Simulation summary

At the r²SCAN+rVV10 level, a free-standing (110) slab of monoclinic (P21/c) Hf0.5Zr0.5O2 with 8 cation layers (Hf planes alternating with Zr planes, HCl coverage: 3 per 38 Å² cell on each face) (remark: not checked against measurements; sensitive to the arrangement of H) shows a spacing between cation layers 7 and 8 (counted from the face with the higher vacuum level) of 1.610 Å.